{"compound": "Cu(111) (clean surface)", "system": "surface Cu atom (bonded to 9 Cu, and to Ru of the adsorbate; level with the adsorbate-free surface's top heavy atom; one of 2 alike) beside intact adsorbed tricarbonyl(1,3-cyclohexadiene)ruthenium, 1.14 nm⁻² coverage", "method": "RPBE ΔSCF on r²SCAN+rVV10 geometries", "remark": "its lab check passed, but had no case like this; partly dissociated, with a bond stretched by over 18%; at best metastable, as a reacted form is lower", "E_B(Cu 2p3/2) (E_F = 0, calibrated to one experimental line) [eV]": 932.64, "Cu 2p3/2 CLS relative to the substrate component [eV]": -0.17}